rock-salt FNa by r²SCAN, of the electrons alone, at long wavelengths -> birefringence 0.000, refractive index 1.349; vs expt.: refractive index 1.326 (single crystal, visible)
Cd2GaLi2Mg (space group Pmma, #51), wavelength: 250, thickness: 10 by DFT-PBEsol -> yellowness b* 1, chroma C* 1, share of sunlight that a flat surface absorbs 20 %, transmittance of daylight through a film 10 nm thick 22 %, width of the hyperbolic range of photon energy 0.00 eV, contrast of the reflectance between polarisations at 250 nm 3 points
Cs4O5W (space group C2, #5) by DFT-r2SCAN -> formation energy -2.07 eV/atom
AlAsCuI (space group Pmm2, #25) by DFT-HSE06 -> volume 26.4 Å³/atom
BaKNb2O6 (space group P4/mmm, #123) by DFT-r2SCAN -> resistivity at 300 K of a square wire 8 nm wide in r2SCAN 35.6 μΩ cm
BCaHRu (space group P4/nmm, #129) by phonons alone in PBEsol, at 300 K -> mean free path of electrons at 300 K 5.8 nm
BeF5Lu (space group P4/n, #85) by DFT-r2SCAN -> density 4.88 g/cm³, energy above competing phases 44 meV/atom, cohesive energy 5.76 eV/atom
CsScTe2 (space group P6_3/mmc, #194), gap: own, wavelength: 589, thickness: 500 by r²SCAN+rVV10 -> theoretical height of the onset of absorption above the band gap 0.58 eV, theoretical Kane energy of the transition across the least direct gap 1.96 eV, spread of the onset of absorption between polarisations 0.29 eV, absorption coefficient at 589 nm 17.27 per μm, limiting solar efficiency of a film 500 nm thick 16.6 %, refractive index at 589 nm 3.44